Calculated properties

In$_2$Se$_3$S$_2$ in Cm, no. 8 by r2SCAN+rVV10 (remark: doubtful: it includes the strain energy of another functional's geometry) → formation energy from the elements -0.38 eV per atom
SrNi2Ga5 in Immm by PET-OMat-S (machine-learned potential) → formation energy from the elements -0.43 eV per atom